Computed values

At the DFT (PBE) level, SmCuTeSe (No. 14) (remark: 4f moments left out) shows a net magnetic moment of 0.00 μB/atom.

According to r2SCAN+D4, S8I (No. 2) has a density of 2.41 g/cm³ and an energy above competing phases of 16 meV/atom.

At the r2SCAN+rVV10 level, BaIn4Te3 (I4/mcm) shows a computed band gap of 0.00 eV.

At the r2SCAN meta-GGA level, Pb3C12ClF5 (No. 1) shows a density of 5.06 g/cm³, an energy above competing phases of 29 meV/atom and a cohesive energy of 6.02 eV/atom.